r2SCAN meta-GGA gives Mo10Ru15Ir14Zn21 [C2/m] an average volume per atom of 14.0 Å³ per atom.

r2SCAN meta-GGA gives the (113) tetragonal ScTi2Ni4Pd5 surface [No. 123] (spin-paired calculation) a γ_surf of 2.00 J/m².

r2SCAN+U predicts that monoclinic molybdenum pentoxide [No. 12] has a total magnetic moment per atom of 0.00 μB/atom.

r2SCAN meta-GGA gives rhombohedral Li3Ti3V5Co8Si8 [No. 160] an incompressibility of 187 GPa.

HSE06 hybrid DFT gives LaCu12Zn5AlGe5Se24 [C2] a total magnetic moment per atom of 0.00 μB/atom.

r2SCAN meta-GGA predicts that rhombohedral Nd2Ni2S [No. 166] has an average volume per atom of 21.0 Å³ per atom.

r2SCAN+rVV10 predicts that cubic cobalt sulfarsenide [No. 198] has an elastic shear modulus of 123 GPa and a Young's modulus (Y) of 290 GPa.

r2SCAN+U gives the (110) cubic Y3Al3Mo2O12 surface [No. 230] a γ_surf of 2.41 J/m².

HSE06 hybrid DFT gives tetragonal ordered Rb0.5K0.5Si [No. 112] a computed band gap of 1.84 eV.

r2SCAN meta-GGA gives tetragonal YPd5Tl2 [No. 139] a formation energy from the elements of -0.47 eV/atom.

GGA-PBEsol gives the (10-12) hexagonal Hf7N surface [No. 194] a γ_surf of 2.10 J/m².

r2SCAN meta-GGA predicts that Mg13Ti3O14 [Pm-3m] has an average volume per atom of 10.0 Å³ per atom.

r2SCAN meta-GGA gives TaWSi4 [P6422] an incompressibility of 215 GPa.

r2SCAN meta-GGA predicts that the (311) spinel zinc rhodium oxide surface has a γ_surf of 1.87 J/m².

r2SCAN+rVV10 predicts that orthorhombic Sc4RuCl6 [No. 55] has an incompressibility of 23 GPa.

r2SCAN+rVV10 gives orthorhombic GaAlS3 [No. 62] a ρ of 3.12 g/cm³, a ΔE vs. competing phases of -3 meV atom⁻¹ and a cohesive energy (E_coh) of 4.24 eV/atom.